First-principles data

compound	space group	system	functional	remark	result
gaseous TaOI⁺	-	doublet, cation of: iodooxotantalum	ωB97X-D3(BJ)	-	Hirshfeld charge on Ta 1.06 e; Hirshfeld charge on O -0.26 e; Hirshfeld charge on I 0.20 e; unpaired spin population on tantalum from Hirshfeld analysis 1.02; unpaired spin population on oxygen from Hirshfeld analysis -0.02; unpaired spin population on iodine from Hirshfeld analysis -0.01
am-InGaZnO4	-	Zn atom (bonded to 5 O at 1.94 to 2.33 Å), no defects, quench #1	HSE06 on r²SCAN geometries	such values missed their lab check; a learned potential made the glass	⁶⁷Zn NQCC (C_Q) -18.6 MHz
anatase TiO2	-	(101) film at +3% biaxial strain, space group C2/m, the ideal anatase cell's axes	r²SCAN+rVV10	this method missed its lab check; r2SCAN+rVV10 missed a lab check of how strain shifts anatase's soft mode	ω_soft (E ∥ a) 279 cm^-1; frequency of the b-polarised soft phonon 151 cm^-1; soft TO mode frequency for E ∥ c 322 cm^-1; relative contribution of the soft mode to the lattice dielectric constant along a 0.75; soft-mode fraction of the ionic dielectric constant along b 0.97; fraction of the c-axis ionic permittivity due to the soft mode 0.96
O-covered C54-TiSi2(111) surface with Si termination (atomic O adlayer)	-	surface cell area 1.36 nm²	rev-vdW-DF2	not checked against measurements; the surface itself rearranges; at best metastable in rev-vdW-DF2; may be far too high, as forms that rebuild the surface were set aside	ΔEf per adsorbate at 18.4 nm^-2 vs. O2(g), mean -3.60 eV
freestanding ZrO2 membrane with (111) faces and 3 cation layers, derived from the monoclinic P21/c polymorph	-	unpassivated	HSE06 on r²SCAN+rVV10 geometries	this method missed its lab check; the k-mesh can miss a band edge	ionization energy from the bulk VBM averaged over both surfaces 7.91 eV
an isolated pair of neutral Sc and Pt atoms	-	lowest electronic state found, head-on collision, by centre-of-mass energy	scalar-relativistic CCSD(T)	not checked against measurements; lacks spin-orbit coupling, which matters here	r_min(E = 1 eV) 1.657 angstrom; r_min(E = 3 eV) 1.604 angstrom; r_min(E = 10 eV) 1.482 angstrom; r_min(E = 30 eV) 1.308 angstrom; r_min(E = 100 eV) 1.074 angstrom
gaseous IO	-	name: iodine monoxide	ωB97M-V//ωB97X-D3(BJ)	-	energy of the relaxed cation relative to the cation at the neutral geometry -0.11 eV; anion relaxation energy (E_relaxed − E_neutral geometry) -0.05 eV
Mo(acac)3 adsorbed on Mo(110)	-	acac: acetylacetonate	RPBE//rev-vdW-DF2	the same calculation in rev-vdW-DF2 missed its lab check	adsorption energy E_ads (negative = bound) -1.99 eV; formation energy (reference phases: Mo(s), CH4(g), H2O(g), H2(g)) 16.33 eV
a-Si3N4 with 4.3 NH2/nm² and 4.3 NH/nm²	-	tricarbonyl(trimethylenemethane)ruthenium adsorbed on a full inhibitor layer of butanoic acid (bound by nPrCOOH + NH2* → C4H7O2* + NH3; 4.3 per nm²), surface cell area 1.16 nm², p = 10 Pa	transition-state theory on rev-vdW-DF2//r²SCAN+rVV10	not checked against measurements; one patch of a glass that a learned potential made; the slab has a lower form; with estimated vibrations	common logarithm of the fraction of sites occupied by the intact molecule at equilibrium at 250 °C, disregarding reactions -9.6
gaseous SnMeBr	-	name: bromo(methyl)tin	ωB97M-V without VV10//ωB97X-D3(BJ)	-	permanent dipole moment (PDM) 2.86 D
α-aluminium	-	H_i diffusion, path: the lowest for long-range travel	RPBE	a rival form or path lies close; the same calculation in PBEsol missed its lab check	activation volume for migration (positive when the barrier increases with pressure) 0.3 Å3; dE_m/dε for in-plane biaxial strain, (111) plane (ε > 0 in tension, min. over orientations) -12 meV/%; maximum ∂Em/∂ε_biax over orientations, (111) plane, tensile strain positive 2 meV/%; strain sensitivity of the diffusion (migration) barrier, ∂Em/∂ε, uniaxial stress along [100], tension positive 0 meV/%
zincite (zinc monoxide)	-	missing Zn atom, spin state with total moment 1 μB for defect charge -1 and 0 μB for defect charge -2	HISS	such values missed their lab check	emission FWHM at 0 K for electron capture in charge state -1 0.49 eV; emission linewidth at 0 K for hole capture by the -2 charge state 0.42 eV
copper dialuminide	I4/mcm, #140	isolated 1.12 nm thick (101) slab, 18 atomic planes, both surfaces ending in Al 0.34 Å above the adjacent Cu plane as cut	RPBE on rescaled r²SCAN geometries	this method missed its lab check on elements' work functions; partly reconstructed from the ideal cut	electron work function 4.34 eV
Ge-doped m-HfO2 (P21/c), 25 cat% Ge	-	stress-free, Hf24Ge8O64 SQS supercell, one configuration	DFT-HSE06	the monoclinic phase is strongly distorted	direction-averaged clamped-strain static permittivity 19.9; minimum principal static dielectric constant (clamped, constant strain) 15.0; middle principal static relative permittivity at fixed strain 19.7; largest principal low-frequency dielectric constant, clamped (fixed strain) 25.0
SiH3(NMe2) adsorbed on hydroxylated hexagonal La2O3(0001), with 10.0 OH per nm²	-	molecular adsorbate, areal density 0.83 nm⁻²	ωB97M-V//r²SCAN+rVV10	not checked against measurements; one of several forms of this termination; the surface is metastable, as it has a lower form	adsorption energy (negative if bound) -0.90 eV
NH3 on the (10-15) surface of ruthenium	-	-	detailed balance with unit sticking on r²SCAN+rVV10//rev-vdW-DF2	the same calculation in rev-vdW-DF2 missed its lab check on binding energies	log10(k_des/s⁻¹) at 200 °C 0.3; log10(k_des/s⁻¹) at 300 °C 2.8; log10(k_des/s⁻¹) at 400 °C 4.6
polar orthorhombic Hf0.5Zr0.5O2 (space group 29) with cation-site Zn at 9.38% and compensating O vacancies on 4.69% of the O sublattice	-	zero stress, single Zr15Hf14Zn3O61 SQS, single domain, axis 1 ∥ long axis, axis 3 ∥ P (fluorite reference)	DFT-PBEsol	not checked against measurements; linear only in small strains	d33 -2.0 pm/V; d31 1.6 pm/V; d32 -3.1 pm/V; d15 3.8 pm/V; d24 13.0 pm/V; d33,f (clamped film, along c) -2.63 pm/V
Ti2N	P42/mnm	Ge on Ti's site, rich limits set by the pure elements or spontaneous vacancies, ignoring other compounds	DFT-r2SCAN	not checked against measurements	dissolution energy of Ge from bulk Ge (Ti-rich) 3.83 eV; dissolution energy of Ge from bulk Ge (N-rich) 1.63 eV
gaseous ZrF2(NH2)	-	name: amidodifluorozirconium	ωB97X-D3(BJ)	-	Hirshfeld charge on Zr 0.74 e; Hirshfeld atomic charge of each F -0.30 e; Hirshfeld group charge q(NH2) of the amido ligand -0.15 e; unpaired spin population on zirconium from Hirshfeld analysis 0.97; Hirshfeld spin population ρ_spin of each F 0.01; Hirshfeld spin population of the amido group 0.01
gas-phase reaction HfCl4 + NH3 → HfCl3(NH2) + HCl	-	-	r²SCAN-D4//PBE0-D3(BJ)	not checked against measurements; the saddle lies below the separated products; the barrier from the reactants' complex may be much higher	enthalpy of activation at 298 K (one step, relative to separated reactants) 63.6 kJ/mol
an isolated pair of neutral As and Hg atoms	-	lowest electronic state found, spin-unrestricted	scalar-relativistic PBE0	unlike r2SCAN's	net number of unpaired spins at a separation of 0.35 Å 3; net number of unpaired spins at a separation of 2.2 Å 1
beta-gallia	-	C replacing O, O site, CN = 4 (Ga), d_avg = 2.01 Å, M = 1 μB (q = -1), 0 μB (q = -2), metastable at q = -1	DD-r²SCAN	such barriers missed their lab check, and real ones can be far lower	ΔEb for electron capture, q = -1 (classical, from potential energy curves along the configuration coordinate) 0.01 eV; Marcus electron-capture barrier, q = -1 0.01 eV
amorphous In-Ga-Zn-O (In:Ga:Zn = 2:2:1)	-	O atom (bonded to 2 In and 1 Ga; 3.11 Å from the defect) at interstitial H (charge -1; as a hydroxyl; nearest metals In at 2.6 Å, In at 2.6 Å, In at 2.8 Å, Zn at 3.1 Å and In at 3.2 Å)	LAK on r²SCAN geometries	such values missed their lab check; a learned potential made the glass; metals trap two of the electrons, and in HSE06 such forms are almost never as stable as charge +1; includes a lasting rearrangement of the glass	C_Q(¹⁷O) 3.32 MHz
wurtzite GaN	P63mc	Tc on Ga's site, net spin 1 μB at charge +1 and 0 μB at charge 0	DFT-r2SCAN	such energies were too low in their lab check	E_abs for electron photoemission to the conduction band from q = 0 (vertical) 0.85 eV; vertical luminescence energy for valence-band hole capture, initial defect charge 0 1.52 eV